First-principles data

Rh segregant at the coincidence interface between Cu(111) and β-Si3N4(0001), preferred site, area per solute 0.50 nm², surface cell ratio 9:1, relative rotation 0°, residual Si3N4 strain -0.3% / -0.3%; DFT (r2SCAN) (remark: an idealized interface, with no sites tried inside the Si3N4); shortest Rh-N distance from the solute 2.10 Å; shortest Rh-Si distance from the solute 2.35 Å; shortest Rh-Cu distance from the solute 2.49 Å; net atomic charge of the Rh solute (Bader) -0.43 e; μ_Hirshfeld(Rh solute) 0.00 Bohr magnetons; Voronoi volume V_V of solute Rh 12.6 Å3